Simulation summary

Q: What does r2SCAN meta-GGA give for a Ga dopant on a Cd site (GaCd) in Zn2HgCdS4 (Pm, no. 6) (sublattice concentration 1/4)?
A: The unit-cell parameter a is 6.854 Å, the cell parameter along the b axis is 3.970 Å, the c is 6.978 Å, the mean dopant–neighbour distance over the 4 closest atoms is 2.320 Å and the relative change in mean atomic volume is -0.267 %.

Task: estimate the r2SCAN meta-GGA result for MoMnGaC (P63mc).
Answer: unit-cell parameter a 2.991 Å and c 12.68 Å

Q: What does r2SCAN meta-GGA give for a Bi dopant on an As site (BiAs) (next to 6 Zr) in Zr3HfSb2As2 (P3m1, no. 156) (sublattice concentration 1/8)?
A: The unit-cell parameter a is 3.966 Å, the c is 13.31 Å, the mean dopant–neighbour distance over the 6 closest atoms is 2.892 Å and the relative change in mean atomic volume is 2.006 %.

Task: estimate the HSE06 hybrid DFT result for a Mg dopant on a Zn site (MgZn) in chalcopyrite zinc silicon diarsenide (sublattice concentration 1/10).
Answer: unit-cell parameter a 5.655 Å, c 10.93 Å, mean dopant–neighbour distance over the 4 closest atoms 2.565 Å and relative change in mean atomic volume 0.817 %

Task: estimate the r2SCAN meta-GGA result for Cd substituting for Cr in Cr3Si (Pm-3n) (1 in 24).
Answer: unit-cell parameter a 4.518 Å, mean dopant–neighbour distance over the 14 closest atoms 2.689 Å and relative change in mean atomic volume 2.604 %

Task: estimate the r2SCAN meta-GGA result for an As dopant on a Sn site (AsSn) in Si3Ge2Sn (I-4m2, no. 119) (with 20% arsenic).
Answer: unit-cell parameter a 4.008 Å, c 17.03 Å, mean dopant–neighbour distance over the 4 closest atoms 2.494 Å and relative change in mean atomic volume -1.348 %

Q: What does DFT (PBEsol) give for a Gd dopant on a Sc site (GdSc) in wolframite-type scandium orthotantalate (sublattice concentration 1/4)?
A: The unit-cell parameter a is 4.882 Å, the cell parameter along the b axis is 5.674 Å, the c is 5.148 Å, the mean dopant–neighbour distance over the 6 closest atoms is 2.263 Å and the relative change in mean atomic volume is 2.850 %.

Q: What does DFT (PBEsol) give for a N dopant on an O site (NO) (site 1 of 4) in NbTaLa2O8 (C2, no. 5) (sublattice concentration 1/16)?
A: The unit-cell parameter a is 7.190 Å, the cell parameter along the b axis is 11.41 Å, the c is 5.109 Å, the average distance from the dopant site to its nearest neighbor is 1.984 Å and the relative change in mean atomic volume is 0.448 %.

Task: estimate the DFT (PBEsol) result for As substituting for Au in CrMn2AuN (P2) (1 in 6).
Answer: unit-cell parameter a 3.873 Å, cell parameter along the b axis 3.823 Å, c 3.873 Å, mean dopant–neighbour distance over the 12 closest atoms 2.676 Å and relative change in mean atomic volume -2.148 %

Task: estimate the r2SCAN meta-GGA result for Al2RhLa (Cmcm, no. 63).
Answer: unit-cell parameter a 4.277 Å, cell parameter along the b axis 10.61 Å, c 7.295 Å, ρ_calc 5.937 g/cm³, ⟨d_NN⟩ 2.622 Å and shortest interatomic distance 2.566 Å

Q: What does r2SCAN meta-GGA give for a Pb dopant on an In site (PbIn) (12-fold site) in In6Rh5 (Immm, no. 71) (with 16.7% lead)?
A: The unit-cell parameter a is 4.538 Å, the cell parameter along the b axis is 6.345 Å, the c is 13.73 Å, the mean dopant–neighbour distance over the 12 closest atoms is 3.013 Å and the relative change in mean atomic volume is 2.005 %.

Task: estimate the r2SCAN meta-GGA result for PbGeTe6 (P4/mmm).
Answer: unit-cell parameter a 4.484 Å, c 6.334 Å, ρ_calc 6.814 g/cm³, ⟨d_NN⟩ 3.167 Å, mean bond length at the Pb site for 6-fold coordination 3.170 Å and mean bond length at the Ge site for 6-fold coordination 3.170 Å

Task: estimate the r2SCAN meta-GGA result for a Co dopant on a Ni site (CoNi) (14-fold site) in dinickel germanide (Ni2Ge) (P6_3/mmc, no. 194) (sublattice concentration 1/24).
Answer: unit-cell parameter a 3.977 Å, c 5.032 Å, mean dopant–neighbour distance over the 14 closest atoms 2.600 Å and relative change in mean atomic volume -0.153 %

Task: estimate the r2SCAN meta-GGA result for Zn3AuSr4 (Pmm2, no. 25).
Answer: unit-cell parameter a 4.562 Å, cell parameter along the b axis 4.614 Å and c 11.73 Å

Q: What does r2SCAN meta-GGA give for Al2Pt4YMg (R-3m, no. 166)?
A: The unit-cell parameter a is 4.287 Å, the c is 25.57 Å, the ρ_calc is 11.60 g/cm³, the ⟨d_NN⟩ is 2.630 Å and the shortest interatomic distance is 2.543 Å.

Task: estimate the r2SCAN meta-GGA result for a Zn dopant on a Pd site (ZnPd) (next to 2 In and 10 Pd) in InPd5 (R32, no. 155) (sublattice concentration 1/20).
Answer: unit-cell parameter a 4.829 Å, c 13.91 Å, mean dopant–neighbour distance over the 12 closest atoms 2.784 Å and relative change in mean atomic volume -0.192 %

Q: What does r2SCAN meta-GGA give for a Sn dopant on a Sb site (SnSb) (site 2 of 2) in GaIn3P2Sb2 (P1, no. 1) (sublattice concentration 1/8)?
A: The unit-cell parameter a is 4.238 Å, the cell parameter along the b axis is 7.524 Å, the c is 7.579 Å, the mean dopant–neighbour distance over the 4 closest atoms is 2.744 Å and the relative change in mean atomic volume is -0.352 %.

Task: estimate the r2SCAN meta-GGA result for a free-standing 2D crystal of AgBrCl.
Answer: unit-cell parameter a 3.585 Å, cell parameter along the b axis 7.512 Å and thickness d from the bottommost to the topmost atom 3.028 Å

Task: estimate the DFT (PBEsol) result for a Rh dopant on a Co site (RhCo) (site 1 of 2) in Cu9Co4Ru (P-6m2, no. 187) (with 25% rhodium).
Answer: unit-cell parameter a 2.534 Å, c 29.23 Å, mean dopant–neighbour distance over the 12 closest atoms 2.583 Å and relative change in mean atomic volume 2.639 %

Task: estimate the r2SCAN meta-GGA result for a S dopant on a N site (SN) (next to 6 Y) in LuYN2 (P-3m1, no. 164) (with 16.7% sulfur).
Answer: unit-cell parameter a 3.458 Å, c 17.34 Å, mean dopant–neighbour distance over the 6 closest atoms 2.747 Å and relative change in mean atomic volume 6.630 %

Q: What does r2SCAN meta-GGA give for a Sn dopant on a Co site (SnCo) in AuNi2CoN (P4/mmm, no. 123) (sublattice concentration 1/6)?
A: The unit-cell parameter a is 3.830 Å, the c is 3.902 Å, the mean dopant–neighbour distance over the 2 closest atoms is 2.263 Å and the relative change in mean atomic volume is 2.808 %.

Q: What does r2SCAN meta-GGA give for AlIn4As4Sb (Cm, no. 8)?
A: The unit-cell parameter a is 7.491 Å, the cell parameter along the b axis is 4.340 Å, the c is 17.79 Å, the ρ_calc is 5.262 g/cm³, the ⟨d_NN⟩ is 2.606 Å and the mean bond length at the Sb site for 4-fold coordination is 2.702 Å.

Task: estimate the r2SCAN meta-GGA result for Pd2Pt2Ca2P3 (I-4m2, no. 119).
Answer: unit-cell parameter a 4.112 Å and c 19.00 Å

Q: What does r2SCAN meta-GGA give for VTa2Si2 (P4/mbm, no. 127)?
A: The unit-cell parameter a is 6.461 Å, the c is 3.553 Å, the ρ_calc is 10.50 g/cm³, the ⟨d_NN⟩ is 2.475 Å and the shortest interatomic distance is 2.388 Å.